Calculated properties

Crystal & Space group & Case & Functional & Remark & Result \\
\hline
wurtzite gallium nitride & P63mc, No. 186 & interstitial tungsten atom, charge 0, atom: Ga with 3 N at 1.90 to 2.43 Å and 1 W at 2.31 Å, 2.3 Å from the defect & r²SCAN ΔSCF & such values missed their lab check, which had only other elements; metastable, as the same atoms form a lower defect & Ga 2p core-level binding energy shift from the defect-free crystal -0.50 eV; initial-state term of ΔEB(Ga 2p) (defective minus perfect crystal) -0.04 eV; final-state contribution to the Ga 2p core-level shift relative to the perfect crystal -0.46 eV \\
amorphous In-Ga-Zn-O (In:Ga:Zn = 1:3:2) & - & Ga atom (neighbours O at 1.88, 1.90, 1.98, 1.99 and 2.08 Å; nearest metal Ga at 2.95 Å; 2.54 Å from the defect) at interstitial H (charge +1; as a hydroxyl; nearest metals Ga at 2.5 Å, Ga at 2.5 Å, Ga at 3.3 Å, Zn at 3.4 Å and Ga at 3.5 Å) & HSE06 ΔSCF on r²SCAN geometries & not checked against measurements; a learned potential made the glass; without the cell's charged background, about 0.2 eV higher per unit of positive charge & EB(Ga 2p) − ⟨EB(Ga 2p, defect-free film)⟩ 0.77 eV \\
amorphous In-Ga-Zn-O (In:Ga:Zn = 2:3:1) & - & Ga atom (neighbours O at 1.80, 1.81, 1.89 and 1.90 Å; nearest metal Ga at 3.02 Å; 3.24 Å from the defect) at interstitial H (charge +1; as a hydroxyl; nearest metals Ga at 2.6 Å, In at 2.7 Å, In at 2.7 Å, Zn at 3.2 Å and Ga at 3.2 Å) & LAK ΔSCF on r²SCAN geometries & not checked against measurements; a learned potential made the glass; includes a lasting rearrangement of the glass; without the cell's charged background, about 0.2 eV higher per unit of positive charge & EB(Ga 2p) − ⟨EB(Ga 2p, defect-free film)⟩ 0.66 eV \\
pseudomorphic Al0.25Ga0.75N/GaN(0001) & - & Ga atom (bonded to 4 N at 1.92 to 1.95 Å; 3.8 Å from the defect's centre; 6.2 Å into the GaN from the interface at the Ga face (0001) of GaN) at interstitial H (charge -1; 2.9 Å into the GaN from the interface at the Ga face (0001) of GaN) in a stack & HSE06 ΔSCF & atoms' shifts narrowly missed their lab check; one small model of the interface; the alloy is an ordered stand-in & XPS binding-energy shift of Ga 2p from the same atom's defect-free value -0.46 eV \\
a-InGaO (In:Ga = 1:5) & - & Ga atom (neighbours O at 1.84, 1.85, 1.86 and 1.88 Å; nearest metal Ga at 3.16 Å; 2.27 Å from the defect) at an O vacancy (charge +2; the missing O was bonded to 1 In and 2 Ga; nearest metals Ga at 1.9 Å, In at 2.2 Å, Ga at 2.3 Å, Ga at 3.2 Å and Ga at 3.3 Å) & LAK ΔSCF on r²SCAN geometries & not checked against measurements; a learned potential made the glass; without the cell's charged background, about 0.2 eV higher per unit of positive charge & EB(Ga 2p) − ⟨EB(Ga 2p, defect-free film)⟩ 0.60 eV \\
Al2SiO5/GaN(0001) & - & Ga atom (bonded to 3 N at 1.89 to 1.91 Å and 1 Cl at 2.40 Å; bonded to the added Cl; 1.2 Å into the GaN from the interface at the Ga face (0001) of GaN) at a Ga dangling bond (backed by three N) with added Cl (charge +2; at the interface at the Ga face (0001) of GaN) in a stack & r²SCAN ΔSCF on HSE06 geometries & atoms' shifts narrowly missed their lab check; one small model of the interface; includes a wider rearrangement of the stack; atoms move off their sites & XPS binding-energy shift of Ga 2p from the same atom's defect-free value 1.46 eV \\
amorphous In-Ga-Zn-O (In:Ga:Zn = 4:1:1) & - & Ga atom (neighbours O at 1.82, 1.86 and 1.86 Å; H at 1.65 Å; nearest metal In at 3.14 Å; 1.65 Å from the defect) at an O vacancy holding one H (charge +1; as H on metal; the missing O was bonded to 2 In, 1 Ga and 1 Zn; nearest metals Ga at 1.9 Å, In at 2.3 Å, Zn at 2.5 Å, In at 2.7 Å and In at 3.9 Å) & r²SCAN ΔSCF & not checked against measurements; a learned potential made the glass; without the cell's charged background, about 0.2 eV higher per unit of positive charge & EB(Ga 2p) − ⟨EB(Ga 2p, defect-free film)⟩ 0.28 eV \\
Al2O3/Al0.25Ga0.75N(0001) & - & Ga atom (bonded to 3 N at 1.94 to 1.97 Å and 1 S at 2.27 Å; bonded to the added S; 1.5 Å into the Al0.25Ga0.75N from the interface at the N face (000-1) of Al0.25Ga0.75N) at an N dangling bond (backed by three Ga) with S in place of the N (charge 0; 0.5 Å into the Al0.25Ga0.75N from the interface at the N face (000-1) of Al0.25Ga0.75N) in a stack & r²SCAN ΔSCF on HSE06 geometries & atoms' shifts narrowly missed their lab check; one small model of the interface; the glass has partly ordered & XPS binding-energy shift of Ga 2p from the same atom's defect-free value 0.07 eV \\